CdMg₄SSe₄ (space group Imm2) by PBEsol+D3 -> hole effective mass (harmonic mean over directions) 0.529 m₀